| formula | space group | functional | volume [Å³ per atom] |
|---|---|---|---|
| Au2SiPSb | Amm2 | GGA-PBEsol | 21.2 |
| Mg2Zn2S3Se | Pmm2 | PET-OMat-S (machine-learned potential) | 22.5 |